Simulation summary

With revTPSS, we obtain for SrRu2O6 [P-31m] a calculated E_LUMO − E_HOMO of 0.000 eV. With DD-r2SCANH, we obtain for P replacing O (next to 1 W) in hexagonal tungsten(VI) oxide [P6_3/mcm] (1 in every 18 substituted) a calculated E_LUMO − E_HOMO of 1.555 eV, a total spin moment ms of the cell of 1 Bohr magnetons and a largest atomic spin magnetic moment of 0.362 Bohr magnetons.